When vanadium substituting for Hf in HfLa₂CaO₆ (R3, no. 146) (1 in 4) is calculated with DFT-r2SCAN, the net magnetic moment of the simulation cell (spin only) is 1 μ_B and the maximum spin magnetic moment on a single atom is 0.832 μ_B.